Computed values

Calculations on Ba<sub>2</sub>Nb<sub>2</sub>O<sub>7</sub> (P-1) with DFT (r2SCAN) yield a magnetization M of 0.0 μB per atom. With hybrid DFT (HSE06), we obtain for ZrTi3Ge4O12 (I4mm) a magnetization M of 0.0 μB per atom. With DFT (r2SCAN), we obtain for Mg<sub>2</sub>Nb<sub>2</sub>O<sub>7</sub> (C2/m) a magnetization M of 0.0 μB per atom. With DFT (r2SCAN), we obtain for Cu<sub>2</sub>HgIn<sub>2</sub> (P4/mbm) a magnetization M of 0.0 μB per atom.